Calculated properties

r²SCAN+rVV10 predicts that one Ar atom in low-density non-crystalline SiO2 (at one cell's lowest site, centred 3.35 Å from the nearest atom of the undisturbed glass, closest contact Ar to O 3.36 Å) (remark: not checked against measurements; the glass is a bond-switching model) has an incorporation energy E_inc (free-gas reference, negative means bound) of -0.23 eV and a zero-point energy correction to the solution energy of 0.01 eV.